First-principles data

| compound | symmetry | theory | result |
|---|---|---|---|
| BaCaZn2Si2 | P-3m1 | r²SCAN | ratio of absorption cross-section to particle volume for a small sphere suspended in water at wavelengths of 400 to 700 nm 16 μm²/μm³; ratio of absorption cross-section to particle volume for a small sphere suspended in water at wavelengths of 700 to 1350 nm 3.4 μm²/μm³ |
| Ag1 Ga2 Mg1 Zn1 | Cmcm | r²SCAN | CIELAB lightness L* 91; redness (a*) 0.00; b* 1; C*ab 1 |
| Ba1 In1 P2 Rb1 | C2/m | r²SCAN+rVV10 | E_f -0.8 eV atom⁻¹ |
| Mn1 S6 Tl2 Zr2 | C2/m | r²SCAN+rVV10 | average partial charge on thallium by Bader partitioning 0.66 e; average partial charge on manganese by Bader partitioning 1.29 e; average partial charge on zirconium by Bader partitioning 2.19 e; average partial charge on sulfur by Bader partitioning -1.17 e |
| Pt1 Rh2 Te6 | P-31m | r²SCAN+rVV10 | theoretical band gap with SOC 0.00 eV |
| Al5 Rh6 Si1 | Immm | r²SCAN | shortest Rh–Si distance 2.53 Å; shortest Rh–Al distance 2.56 Å |
| Al1 B2 Ce1 O6 | R-3 | r²SCAN+U shifted to the HSE06 gap | ordinary refractive index at 589 nm 1.75; refractive index for 589 nm light polarised parallel to the c-axis 1.70 |
| C4H6O7Sr | P2_1 | r²SCAN+rVV10 | 44 component of the elastic stiffness tensor in Voigt notation 14.6 GPa; 55 component of the elastic stiffness tensor in Voigt notation 24.6 GPa; 66 component of the elastic stiffness tensor in Voigt notation 10.3 GPa; 15 component of the elastic stiffness tensor in Voigt notation -1.6 GPa; 25 component of the elastic stiffness tensor in Voigt notation 0.5 GPa; 35 component of the elastic stiffness tensor in Voigt notation 7.5 GPa |
| Cl2 F1 Rb1 Sn1 | P2_1/m | r²SCAN+rVV10 shifted to the HSE06 gap | lowest photon energy with direct absorption coefficient α_dir ≥ 1 μm⁻¹ 4.26 eV; theoretical absorption edge offset above Eg 0.31 eV; lowest photon energy with direct absorption coefficient α_dir ≥ 10 μm⁻¹ 4.69 eV; absorption coefficient at 589 nm from direct transitions 0.00 per μm; ideal solar cell efficiency η (thickness L = 0.5 μm, direct absorption) 0.0 % |
| Li4AgAl | Immm | r²SCAN | volume per atom 16 Å^3/atom |
| O9 V4 | C2/m | r²SCAN+U | net spin moment 0.2 μ_B/atom |
| Mg1 N2 Ti1 | I4_1/amd | r²SCAN | E_f -1.5 eV atom⁻¹ |
| Br2 O1 Pu2 Se1 | Pmc2_1 | r²SCAN+rVV10 | shortest Pu–O distance 2.29 Å; shortest Pu–Br distance 2.85 Å; shortest Pu–Se distance 2.88 Å |
| C19H20INO3 | P1 | r²SCAN+rVV10 | hole effective mass along the a axis 0.62 m_e; hole effective mass at 13° from the normal to the ac plane 27 m_e |
| SrZnCmRuO6 | Pc | r²SCAN | effective mass of electrons along the crystallographic b axis 1.9 m_e; conduction-band effective mass at 3° from the c axis 4.4 m_e; effective mass of conduction electrons along a direction inclined 3° to the reciprocal lattice vector a* 38 m_e |
| In4 Mg4 Sn5 | I4/m | r²SCAN | ratio of absorption cross-section to particle volume for a small sphere suspended in water at wavelengths of 400 to 700 nm 5.3 μm²/μm³; ratio of absorption cross-section to particle volume for a small sphere suspended in water at wavelengths of 700 to 1350 nm 1.3 μm²/μm³ |